First-principles data

* ZnSe (F-43m) with P on 3.12% of the Se sites (6.9×10²⁰ cm⁻³), periodic array of neutral dopants, at the undoped r2SCAN lattice, no spin-orbit coupling: TASK on r2SCAN geometries (remark: not checked against measurements) VBM position above E_F in the charged, jellium-compensated undoped cell with the same hole count 0.145 eV